## amorphous InGaZnO4 of low density (4.75 g/cm³), O atom (neighbours Zn at 2.02 Å (which has 3 O), Zn at 2.08 Å (3 O), In at 2.16 Å (5 O), In at 2.16 Å (5 O); 2.65 Å from the defect) at an O vacancy holding two H (charge +1; as two H on metals; the missing O was bonded to 1 In and 3 Zn; nearest metals Zn at 1.8 Å, In at 2.0 Å, Zn at 2.1 Å, Zn at 3.0 Å and Zn at 3.1 Å)
r²SCAN results
remark: a learned potential made the glass; the structure isn't a minimum in HSE06; this form is never the stable one in HSE06
¹⁷O a<sub>iso</sub>: -2.8 MHz
¹⁷O hyperfine principal value (smallest in magnitude): 3.1 MHz
¹⁷O HFC tensor principal value of intermediate magnitude: 3.3 MHz
¹⁷O hyperfine principal value (largest in magnitude): -14.8 MHz